adsorbate-free Rh(111), surface Rh atom (bonded to 9 Rh, and to Zn of the adsorbate; level with the adsorbate-free surface's top heavy atom; one of 3 alike) beside the adsorbed product of the step ZnEt2 → ZnEt* + Et*, surface coverage 1.01 nm⁻² / PBEsol ΔSCF on r²SCAN+rVV10 geometries (remark: its lab check passed, but had no case like this; the product may have lower forms) / Rh 3d5/2 BE (vs. E_F, one-point calibration to experiment): 306.79 eV / rhodium 3d5/2 core-electron binding energy shift (ΔCEBE) from the same level in the substrate: -0.42 eV